Computed values

4H-SiC, phosphorus–vacancy complex (P_C–V_C), charge-state-specific ground-state geometry / DD-r²SCAN (remark: not checked against measurements) / minimum eigenvalue of the elastic dipole tensor P(q = +2), electron chemical potential at the VBM (positive for a defect that expands the host): 7.1 eV / P_2 (principal elastic dipole components ordered P_1 ≤ P_2 ≤ P_3, positive = expansive), q = +2, E_F = E_VBM: 12.5 eV / maximum eigenvalue of the elastic dipole tensor P_ij for q = +2 and E_F = E_VBM (positive = expansive): 24.9 eV